1. Mg2CdHgTe4 (I-4), neutral native Mg interstitial, 32-atom host supercell, chemical potentials taken from the elemental phases: r2SCAN+rVV10 (remark: doubtful: it includes the strain energy of another functional's geometry) formation energy -0.56 eV
2. Sc4Pd2CuGa (R-3m), neutral Pd on the Sc site (8-fold site), 32-atom host supercell, chemical potentials taken from the elemental phases: r2SCAN formation energy 0.51 eV
3. Ag2Zn5Al (I4/mmm), neutral Ag on the Al site, 32-atom host supercell, chemical potentials taken from the elemental phases: r2SCAN+SOC formation energy -0.40 eV
4. La2Ir4AsP3 (P-4m2), neutral native Ir interstitial, 30-atom host supercell, chemical potentials taken from the elemental phases: MACE-MPA-0 (machine-learned potential) (remark: doubtful: the cell, or its vacuum, may be too small for this result) formation energy 2.26 eV
5. rorisite (CaFCl) (P4/nmm), neutral F vacancy, under +1.2% of biaxial strain in the (001) plane, 24-atom cell, from the pure elements: SevenNet-0 (machine-learned potential) formation energy 5.47 eV
6. Sn3Ge5Se5Te3 (Pm), neutral Sn vacancy (next to 2 Se and 1 Te), 32-atom cell, from the pure elements: r2SCAN+rVV10 formation energy 1.66 eV
7. RbKAuSb (P2_1/m), neutral Rb vacancy defect, 32-atom host supercell, chemical potentials taken from the elemental phases: MS-PBEl (remark: doubtful: it includes the strain energy of another functional's geometry) formation energy 1.14 eV
8. Ti2MoBi (P4/mmm), neutral Bi vacancy defect, 32-atom host supercell, chemical potentials taken from the elemental phases: optB86b-vdW (remark: doubtful: it includes the strain energy of another functional's geometry) formation energy 1.35 eV
9. Rh3Pt5 (C2), neutral Pt vacancy defect (next to 8 Pt and 4 Rh), Rh-rich environment, 32 atoms per supercell: HSE06 (remark: doubtful: it includes the strain energy of another functional's geometry) formation energy 1.17 eV
10. NaSrVF6 (P312), neutral native F interstitial, 27-atom host supercell, chemical potentials taken from the elemental phases: r2SCAN+D3(BJ) formation energy -2.38 eV
11. TiPt4Se5Te5 (P3m1), neutral native Ti interstitial, 45-atom host supercell, chemical potentials taken from the elemental phases: r2SCAN+D3(BJ) formation energy -1.74 eV
12. Pt2Ni2GeSi (P4mm), neutral Ni-on-Pt antisite (next to 1 Ge, 4 Ni, 4 Pt and 4 Si), 24-atom cell, from the pure elements: MACE-MPA-0 (machine-learned potential) formation energy 0.48 eV
13. MgCd2SeTe2 (Cm), neutral Mg on the Cd site (site 3 of 4), 36-atom host supercell, chemical potentials taken from the elemental phases: r2SCAN formation energy -1.17 eV
14. Ca6AuAg (I4/mmm), neutral H interstitial, 32-atom host supercell, chemical potentials taken from the elemental phases: PET-OMAD-S (machine-learned potential) formation energy -0.79 eV
15. K2CuP (Cmcm), neutral P on the Cu site, 32-atom host supercell, chemical potentials taken from the elemental phases: PBEsol formation energy 0.44 eV
16. Cd7ZnS8 (Imm2), neutral Cd vacancy defect (site 2 of 4), 32-atom host supercell, chemical potentials taken from the elemental phases: r2SCAN+D4 (remark: doubtful: it includes the strain energy of another functional's geometry) formation energy 3.12 eV